DFT results

| Formula | Space group | Method | Result |
|---|---|---|---|
| Sr2SiF8 | C2/m | r²SCAN | average electron effective mass 0.58 m₀ |
| Zn2GeF8 | C2/m | r²SCAN | energy above hull (E_hull) 64 meV per atom; atomization energy per atom 3.83 eV per atom; density ρ 4.72 g/cm³ |
| Ca3ScRhO6 | R-3c | r²SCAN shifted to the HSE06 gap | direct absorption onset at α = 1 μm⁻¹ 4.41 eV; calculated energy difference ΔE (absorption onset minus band gap) 0.15 eV; direct absorption onset at α = 10 μm⁻¹ 4.58 eV; direct optical absorption coefficient α at λ = 589 nm 0.00 per μm; ideal solar cell efficiency for a 0.5 μm thick absorber with direct absorption only 0.0 % |
| Ag3In | I4/mmm | r²SCAN | unscreened free-carrier plasma energy ħω_p 8.66 eV; −ε_1/ε_2 at 633 nm 1.5; absorptance averaged over the solar spectrum in the opaque limit 18 %; luminous transmittance T_lum for a 10 nm thin film 32 %; spectral width of the indefinite-permittivity range 0.00 eV; average interband ε₂ between 800 and 2500 nm 16 |
| In2HfI2Br4 | C2/m | r²SCAN+rVV10 | average In Bader charge 0.75 e; average Hf Bader charge 2.24 e; average I Bader charge -0.57 e; average Br Bader charge -0.65 e |
| IrI2Cl | C2/m | r²SCAN+rVV10 | effective mass of holes at 4° to the bc-plane normal 1.9 m₀; hole effective mass along [010] 2.4 m₀; m_h* (4° from c) 3.6 m₀ |
| LaTeO4F | C2/m | r²SCAN shifted to the HSE06 gap | refractive index for 589 nm light polarised parallel to the b-axis 1.68; refractive index at 589 nm for light polarized at 32° to a 1.74; n(589 nm) at 48° from c 1.76 |
| CsCuAm2Se4 | Cmcm | r²SCAN+rVV10 | principal component of the electric field gradient at the cesium site 4.07 ×10²¹ V/m²; η_Q(Cs) 0.80; modulus of the cesium nuclear quadrupole coupling e²Qq/h 0.337 MHz; maximum cesium nuclear quadrupole resonance (NQR) frequency 0.067 MHz; principal component of the electric field gradient at the copper site -1.81 ×10²¹ V/m²; η_Q(Cu) 0.75 |
| Cs6Au2Br3Cl | C2/m | r²SCAN + SOC | valence-band spin splitting Δ_v 0.00 meV; spin-splitting parameter α of the valence band 0.00 eV Å; spin-splitting energy ΔE (CB) 0.00 meV; CB spin-splitting coefficient α 0.00 eV Å |
| Y3RhIr2Zn2Sn | Amm2 | r²SCAN | small-sphere absorption in water over the 400–700 nm range 15 μm²/μm³; small-sphere absorption in water over the 700–1350 nm range 5.1 μm²/μm³ |
| MnAl2Br2Cl6 | C2/m | r²SCAN+U+rVV10 | largest spin magnetic moment in an atom-centered sphere 4.50 Bohr magnetons |
| PdSiF6 | R-3 | r²SCAN | effective density of states for holes at T = 300 K 1.9e+21 cm⁻³; VB1–VB2 splitting in the spin channel of the VBM 0.00 eV; depth of the opposite-spin valence-band top below the VBM 0.07 eV |
| C15 LaOs2 | - | r²SCAN | nearest-neighbour spacing d(Os–Os) 2.73 Å; nearest-neighbour bond length d(La–Os) 3.20 Å |
| Ti6CrGa2 | P-62m | r²SCAN | modulus of the gallium nuclear quadrupole coupling e²Qq/h 41.4 MHz; maximum gallium nuclear quadrupole resonance (NQR) frequency 20.7 MHz |
| ordered InAs0.25P0.75 | P-43m | r²SCAN+rVV10 | elastic modulus c11 95.6 GPa; elastic modulus c12 54.0 GPa; elastic modulus c44 43.6 GPa |
| Ni2IrZn3 | P-3m1 | r²SCAN | Ni 3d projected DOS at the Fermi level (states/eV per Ni atom) 0.26; Ir 5d projected DOS at the Fermi level (states/eV per Ir atom) 0.25; Zn 3d projected DOS at the Fermi level (states/eV per Zn atom) 0.010 |
| NaAgHg2Cl6 | C2/c | r²SCAN+rVV10 | nearest-neighbour bond length d(Hg–Cl) 2.43 Å; nearest-neighbour bond length d(Ag–Cl) 2.65 Å; nearest-neighbour bond length d(Na–Cl) 2.74 Å |
| LaMgMnSnO6 | Pc | HSE | calculated smallest direct band-gap energy E_g,dir 3.00 eV; calculated E_gap with SO coupling 3.00 eV |
| Ca2YPaO6 | R3 | r²SCAN | principal component of the electric field gradient at the yttrium site 3.02 ×10²¹ V/m²; η_Q(Y) 0.00; principal component of the electric field gradient at the protactinium site 17.0 ×10²¹ V/m²; η_Q(Pa) 0.00 |
| KPbScBr6 | P-31c | r²SCAN+rVV10 | average electron effective mass 29.00 m₀ |
| AgAu2Zn8 | Immm | r²SCAN | reflectivity at 450 nm 66 %; reflectivity at 550 nm 70 %; reflectivity at 633 nm 77 %; reflectivity at 650 nm 78 % |
| LaRh2ZnSi | P4/nmm | r²SCAN | principal component of the electric field gradient at the lanthanum site 3.22 ×10²¹ V/m²; η_Q(La) 0.00; modulus of the lanthanum nuclear quadrupole coupling e²Qq/h 16.1 MHz; maximum lanthanum nuclear quadrupole resonance (NQR) frequency 3.44 MHz; principal component of the electric field gradient at the zinc site 0.27 ×10²¹ V/m²; η_Q(Zn) 0.00 |
| KTlF4 | P31 | r²SCAN | elastic modulus c11 89.7 GPa; elastic modulus c12 42.8 GPa; elastic modulus c13 36.6 GPa; elastic modulus c33 86.5 GPa; elastic modulus c44 18.2 GPa; elastic modulus c14 2.6 GPa |
| Ge3SCl4 | Cc | r²SCAN+rVV10 | Cl 3p-band center vs. VBM (occupied states) -2.74 eV |